Computed values

W2Bi2O9 (space group Pbcn) by r²SCAN shifted to the HSE06 gap -> refractive index at 589 nm (along a) 2.47, refractive index at 589 nm (along b) 2.44, refractive index at 589 nm (along c) 2.37
InGeS3 (space group P-31m) by r²SCAN+rVV10 shifted to the HSE06 gap -> refractive index at 589 nm (across c) 2.91, refractive index at 589 nm (along c) 2.62
GaAuO2 (space group R-3m) by r²SCAN shifted to the HSE06 gap -> refractive index at 589 nm (across c) 2.92, refractive index at 589 nm (along c) 2.35
CsF·2H2O (space group Pmc2_1) by r²SCAN+rVV10 shifted to the HSE06 gap -> refractive index at 589 nm (along a) 1.45, refractive index at 589 nm (along b) 1.44, refractive index at 589 nm (along c) 1.45
AmBe2K2F8 (space group R-3m) by r²SCAN shifted to the HSE06 gap -> refractive index at 589 nm (across c) 1.53, refractive index at 589 nm (along c) 1.52
Pb2VO9P2 (space group P2_1/c) by r²SCAN+U shifted to the HSE06 gap -> refractive index at 589 nm (at 3° from c) 1.87, refractive index at 589 nm (along b) 1.88, refractive index at 589 nm (nearly perpendicular to the bc plane) 1.98
C8H20ClLiO8 (space group C2/c) by r²SCAN+rVV10 shifted to the HSE06 gap -> refractive index at 589 nm (at 36° from c) 1.53, refractive index at 589 nm (along b) 1.55, refractive index at 589 nm (at 51° from a) 1.55
KIn2Sn2Br7 (space group Imm2) by r²SCAN+rVV10 shifted to the HSE06 gap -> refractive index at 589 nm (along a) 3.12, refractive index at 589 nm (along b) 2.77, refractive index at 589 nm (along c) 2.97
Co3Nb2MgSb3 (space group Cc) by r²SCAN shifted to the HSE06 gap -> refractive index at 589 nm (nearly perpendicular to the ab plane) 5.78, refractive index at 589 nm (at 8° from a) 5.93, refractive index at 589 nm (along b) 6.00
Cu3ErBa2O6 (space group P4/mmm) by r²SCAN shifted to the HSE06 gap -> refractive index at 589 nm (across c) 2.44, refractive index at 589 nm (along c) 2.00
CsPdP2O7 (space group C2) by r²SCAN shifted to the HSE06 gap -> refractive index at 589 nm (at 5° from c) 1.64, refractive index at 589 nm (along b) 1.94, refractive index at 589 nm (nearly perpendicular to the bc plane) 1.96
TlGeF3 (space group P2_1/m) by r²SCAN+rVV10 shifted to the HSE06 gap -> refractive index at 589 nm (at 29° from a) 1.84, refractive index at 589 nm (at 13° from c) 1.85, refractive index at 589 nm (along b) 1.93
SrMg3P4O14 (space group P2_1/c) by r²SCAN shifted to the HSE06 gap -> refractive index at 589 nm (at 37° from a) 1.61, refractive index at 589 nm (along b) 1.62, refractive index at 589 nm (at 15° from c) 1.63
PuPbLiO5 (space group C2/c) by r²SCAN shifted to the HSE06 gap -> refractive index at 589 nm (at 49° from a) 2.27, refractive index at 589 nm (along b) 2.40, refractive index at 589 nm (at 23° from c) 2.43
C16H24N2NiO14S2 (space group P-1) by r²SCAN+rVV10 shifted to the HSE06 gap -> refractive index at 589 nm (at 23° from a) 1.56, refractive index at 589 nm (at 53° from b) 1.88, refractive index at 589 nm (at 41° from b) 2.81
GaAgCl4 (space group I-4) by r²SCAN+rVV10 shifted to the HSE06 gap -> refractive index at 589 nm (across c) 1.78, refractive index at 589 nm (along c) 1.77
ZnHfN2 (space group P3m1) by r²SCAN shifted to the HSE06 gap -> refractive index at 589 nm (across c) 2.79, refractive index at 589 nm (along c) 2.61
NbMnO3F (space group P2_1/m) by r²SCAN+U shifted to the HSE06 gap -> refractive index at 589 nm (perpendicular to the bc plane) 1.95, refractive index at 589 nm (along b) 2.00, refractive index at 589 nm (along c) 2.14
C10H10CuN6O6 (space group P-1) by r²SCAN+rVV10 shifted to the HSE06 gap -> refractive index at 589 nm (at 45° from a) 1.61, refractive index at 589 nm (at 41° from b) 1.79, refractive index at 589 nm (at 42° from c) 1.82
Sn(SCN)F (space group Pnma) by r²SCAN+rVV10 shifted to the HSE06 gap -> refractive index at 589 nm (along a) 2.35, refractive index at 589 nm (along b) 2.00, refractive index at 589 nm (along c) 2.12
C30H46 (space group P-1) by r²SCAN+rVV10 shifted to the HSE06 gap -> refractive index at 589 nm (at 36° from a) 1.62, refractive index at 589 nm (at 40° from b) 1.71, refractive index at 589 nm (at 23° from c) 1.74
CoSb2O4 (space group P42/m) by r²SCAN+U shifted to the HSE06 gap -> refractive index at 589 nm (across c) 2.20, refractive index at 589 nm (along c) 2.25
Mn3FeO8 (space group P63mc) by r²SCAN+U shifted to the HSE06 gap -> refractive index at 589 nm (across c) 2.89, refractive index at 589 nm (along c) 2.56
GaY3S6 (space group Cmc2_1) by r²SCAN shifted to the HSE06 gap -> refractive index at 589 nm (along a) 2.54, refractive index at 589 nm (along b) 2.50, refractive index at 589 nm (along c) 2.56